| Crystal | Symmetry | System | Functional | Result |
|---|---|---|---|---|
| Ti3Zn2O | P4132 | - | r2SCAN, at 300 K with vibrations | V(300 K) from r2SCAN with phonon contributions 13.30 Å³ per atom |
| MoP$_2$O$_7$ | C2 | - | r2SCAN+U | ΔH$_f$ -2.33 eV per atom |
| Zn3In2Te6 | R3 | - | r²SCAN | κ$_{lat}$ along the a axis at 300 K from the phonon Boltzmann equation in r2SCAN 3.02 W/m·K; lattice thermal cond. κ$_{latt}$ ∥ b (T = 300 K, r2SCAN, Boltzmann eq.) 3.02 W/m·K; c-axis lattice thermal conductivity at 300 K from the Boltzmann transport equation with r2SCAN 3.05 W/m·K; phonon mean free path at which the normalized cumulative κ$_L$ reaches 0.5 (BTE with r2SCAN, T = 300 K) 93.7 nm; r2SCAN-BTE orientationally averaged lattice thermal conductivity at 300 K in the isotopically pure limit 3.06 W/m·K; four-phonon (4ph) share of scattering among the phonons responsible for heat transport at 300 K from the Peierls–Boltzmann equation in r2SCAN 9.1 % |
| Hf$_3$C$_2$O | C2/m | (131) surface plane | r2SCAN+rVV10 | vacuum work function 2.63 eV |